Calculated properties

| Formula | Symmetry | Case | Method | Result |
|---|---|---|---|---|
| monoclinic ordered Sn0.25Ge0.75Se0.75Te0.25 | Pm, #6 | -2.4% biaxial strain in the (001) plane, other dimensions held | rVV10 | lowest q = 0 optical phonon frequency ν_opt (minus sign if imaginary) 29.48 cm^-1 |
| SrMgOTe | P63mc | - | SevenNet-l3i5 (machine-learned potential) | volume per atom 25 A^3/atom |